Computed values

crystal, case, method, remark, "Burstein–Moss shift ΔE_BM (undoped host, rigid bands, same electron concentration) [eV]", "m*_e,opt of the undoped host in the RBA at matched carrier density [m_0]", rigid-band unscreened plasma energy of the pristine host at equal electron density [eV]
"Te-doped InAs (F-43m, 6.25% of As sites substituted, 1.1×10²¹ cm⁻³)", "periodic array of neutral dopants, at the undoped r2SCAN+rVV10 lattice, no spin-orbit coupling", DFT-r2SCAN, the same calculation in HSE06 missed its lab check, 1.569, 0.256, 2.45